crystal & symmetry & functional & remark & result \\
\hline
monoclinic La4Ni2InGe4 & No. 12 & DFT (r2SCAN) & - & ρλ product along the least favorable axis 55.4 ×10⁻¹⁶ Ω m² \\
tetragonal PdCrTaO6 & No. 102 & r2SCAN+U & - & magnitude of the Cr spin magnetic moment with spin-orbit coupling 2.35 μ_B \\
rhombohedral NiFeO3 & No. 146 & r2SCAN+U & - & total magnetic moment per atom 0.40 μ_B/atom \\
Ca3Mn2N4 & Pnna & DFT (r2SCAN) & - & mean Ca Bader volume 12.7 Å3; mean Mn Bader volume 10.7 Å3; mean N Bader volume 15.8 Å3 \\
monoclinic Pb(BF4)2 & No. 12 & DFT (r2SCAN) & - & enthalpy of formation -2.99 eV per atom \\
monoclinic Eu2BiNbO6 & No. 12 & DFT (r2SCAN) & - & local magnetic moment on Eu 6.65 μ_B; local magnetic moment on Nb 0.09 μ_B \\
monoclinic Au3Sn2Bi2 & No. 12 & r2SCAN+rVV10 & - & hyperbolic window width 0.00 eV; absorptive part ε2 of the interband dielectric function averaged from 800 to 2500 nm 65 \\
tetragonal La4ScAg5 & No. 123 & DFT (r2SCAN) & - & density of electronic states at εF 0.85 per eV per atom \\
monoclinic SrCaLaSbO6 & No. 7 & DFT (r2SCAN) & - & K/G 2.00; longitudinal wave speed cL 6.21 km s⁻¹; transverse wave speed cT 3.40 km s⁻¹; average speed of sound 3.79 km s⁻¹; ΘD 467 K; κph,min 1.2 W m-1 K-1 \\
YNi2B2 & C2/c & DFT (r2SCAN) & metallic, and in good metals electrons carry most of the heat & Wiedemann–Franz estimate of κe at T = 300 K 17 W m-1 K-1; K/G 2.33; longitudinal wave speed cL 6.57 km s⁻¹; transverse wave speed cT 3.43 km s⁻¹; average speed of sound 3.84 km s⁻¹; ΘD 499 K; κph,min 1.4 W m-1 K-1 \\
Ca2Mn3CuGe4 & P-4m2 & r2SCAN + SOC & - & orbital contribution to the Cu magnetic moment with spins oriented along the c axis 0.004 μ_B; orbital magnetic moment of copper with spins along the a axis 0.002 μ_B \\
orthorhombic Rh2TaIn & No. 47 & DFT (r2SCAN) & - & unscreened intraband plasma energy 5.11 eV; minimum Drude plasma frequency over polarization directions 3.30 eV; lowest plasmon energy ħω_pl 13.69 eV; solar absorptance at zero transmittance 45 %; T_vis of a 10 nm film 24 %; hyperbolic window width 0.00 eV \\